Simulation summary

With optB88-vdW, we obtain for Hf2N (P42/mnm) a near-Fermi-level density of states (DOS, window half-width ≈ 0.4 eV) of 0.438 states/eV per atom.

With r²SCAN, we obtain for CaIn3Pd4 (Im-3m) a near-Fermi-level density of states (DOS, window half-width ≈ 0.4 eV) of 0.408 states/eV per atom and a highest Γ-point phonon frequency of the simulation cell of 238.8 1/cm.

With r²SCAN-L, we obtain for intermetallic HfZr$_{5}$Rh$_{4}$Cu$_{2}$ (I4mm) (+4.5% biaxial strain in the (110) plane, other dimensions held) a near-Fermi-level density of states (DOS, window half-width ≈ 0.4 eV) of 0.945 states/eV per atom.

With GGA-PBEsol, we obtain for intermetallic SrAg$_{2}$ (C2/m) a near-Fermi-level density of states (DOS, window half-width ≈ 0.4 eV) of 0.379 states/eV per atom and a highest Γ-point phonon frequency of the simulation cell of 143.1 1/cm.

With HSE, we obtain for ruthenium nickel silicide (RuNi$_{3}$Si$_{8}$) (Pm-3m) a near-Fermi-level density of states (DOS, window half-width ≈ 0.4 eV) of 0.170 states/eV per atom.

With WC, we obtain for Ca4GeP (P4/mmm) a near-Fermi-level density of states (DOS, window half-width ≈ 0.4 eV) of 0.401 states/eV per atom.

Calculations on tin germanide (Sn$_{3}$Ge$_{5}$) (P-43m) with SOGGA yield a near-Fermi-level density of states (DOS, window half-width ≈ 0.4 eV) of 0.078 states/eV per atom and a mixing energy relative to Ge and Sn in the Fd-3m structure of 41.81 meV/atom.

Calculations on GaB$_{3}$Sb$_{4}$ (Pmm2) with GGA-PBEsol yield a near-Fermi-level density of states (DOS, window half-width ≈ 0.4 eV) of 0.056 states/eV per atom and a highest Γ-point phonon frequency of the simulation cell of 591.3 1/cm.

With SG4, we obtain for intermetallic TaNbPt$_{2}$Zn$_{8}$ (C2/m) a near-Fermi-level density of states (DOS, window half-width ≈ 0.4 eV) of 0.567 states/eV per atom.

Calculations on CuInSn (P42/mmc) with LDA yield a near-Fermi-level density of states (DOS, window half-width ≈ 0.4 eV) of 0.348 states/eV per atom.

With r²SCAN, we obtain for intermetallic Pd$_{4}$Ag (C2/m) a near-Fermi-level density of states (DOS, window half-width ≈ 0.4 eV) of 1.383 states/eV per atom.

Calculations on Ti2ZrVGe2 (P-4m2) with WC yield a near-Fermi-level density of states (DOS, window half-width ≈ 0.4 eV) of 0.820 states/eV per atom.